Calculated properties

1. Al₂Fe₂PtRhTi₂ (space group P-4m2, #115): PBEsol (remark: doubtful) electronic DOS in a window of about ±0.2 eV centered on the Fermi energy 0.399 states/eV per atom, spin polarization ratio near the Fermi energy 3.63 %, maximum local spin moment 0.890 Bohr magnetons
2. InS2 (space group P-3m1): GW (G₀W₀@PBE) electronic DOS in a window of about ±0.2 eV centered on the Fermi energy 0.620 states/eV per atom, mean Fermi speed 5.517 10⁵ m/s
3. TaV₅ (space group P-3m1, #164): r2SCAN electronic DOS in a window of about ±0.2 eV centered on the Fermi energy 1.563 states/eV per atom
4. Co₇Cu (space group P-6m2, #187): PBEsol electronic DOS in a window of about ±0.2 eV centered on the Fermi energy 0.731 states/eV per atom, spin polarization ratio near the Fermi energy -54.81 %, maximum local spin moment 1.647 Bohr magnetons
5. AlAu₂Zr (space group P6₃/mmc, #194), (0001) in-plane biaxial strain of -0.8%: LAK electronic DOS in a window of about ±0.2 eV centered on the Fermi energy 0.512 states/eV per atom
6. Sc2CoGaGe (space group C2/m), -1.5% uniaxial strain along [100]: HSE06 electronic DOS in a window of about ±0.2 eV centered on the Fermi energy 0.395 states/eV per atom
7. BaAl2NbO6 (space group I-42m), at 6 GPa: revTPSS electronic DOS in a window of about ±0.2 eV centered on the Fermi energy 0.483 states/eV per atom
8. Ge₂MoNi₂Pd (space group P4mm, #99), shear strain of +5.4% between the [110] and [001] directions: r2SCAN electronic DOS in a window of about ±0.2 eV centered on the Fermi energy 0.800 states/eV per atom, elastic strain energy 7.416 meV per atom, τ 3.229 GPa